At the DFT-PBE level, TiPt$_2$NiSi$_4$ [Pm, monoclinic] shows a shortest distance from Pt to its first shell of neighbours of 2.427 Å and a longest distance from Pt to its first shell of neighbours of 2.970 Å.
According to DFT-r2SCAN, HfPtSe$_2$Te$_2$ [P2/m, monoclinic] has a shortest distance from Pt to its first shell of neighbours of 2.557 Å and a longest distance from Pt to its first shell of neighbours of 2.759 Å.
At the DFT-PBE level, Pt$_3$IrSi$_4$ [Pm, monoclinic] shows a shortest distance from Pt to its first shell of neighbours of 2.414 Å and a longest distance from Pt to its first shell of neighbours of 2.965 Å.
At the PBE+D3(BJ) level, ZrPtSe4 [P2/c] shows a shortest distance from Pt to its first shell of neighbours of 2.525 Å and a longest distance from Pt to its first shell of neighbours of 2.611 Å.
At the DFT-PBE level, Pt3NiSi4 [Pm] shows a shortest distance from Pt to its first shell of neighbours of 2.363 Å and a longest distance from Pt to its first shell of neighbours of 2.931 Å.
According to DFT (LDA), Pt$_3$PdGeSi$_3$ [Pm, monoclinic] has a shortest distance from Pt to its first shell of neighbours of 2.399 Å and a longest distance from Pt to its first shell of neighbours of 2.944 Å.
According to DFT-PBE, Fe$_2$Pt$_3$Ni$_3$ [C2/m, monoclinic] has a shortest distance from Pt to its first shell of neighbours of 2.597 Å and a longest distance from Pt to its first shell of neighbours of 2.767 Å.
At the DFT (LDA) level, Nb$_2$Mo$_4$IrPt [Pm, monoclinic] shows a shortest distance from Pt to its first shell of neighbours of 2.762 Å and a longest distance from Pt to its first shell of neighbours of 2.809 Å.
According to PBE+D3(BJ), Pt2SSe3 [P21/m] has a shortest distance from Pt to its first shell of neighbours of 2.409 Å and a longest distance from Pt to its first shell of neighbours of 2.531 Å.
According to DFT (LDA), Pt3Pd4NiSi8 [Pm] has a shortest distance from Pt to its first shell of neighbours of 2.360 Å and a longest distance from Pt to its first shell of neighbours of 2.885 Å.
According to DFT-PBE, Ti$_4$Pt$_3$NiSi$_8$ [Pm, monoclinic] has a shortest distance from Pt to its first shell of neighbours of 2.413 Å and a longest distance from Pt to its first shell of neighbours of 2.916 Å.
At the DFT-PBEsol level, PdPtGeSi [Pm, monoclinic] shows a shortest distance from Pt to its first shell of neighbours of 2.415 Å and a longest distance from Pt to its first shell of neighbours of 2.936 Å.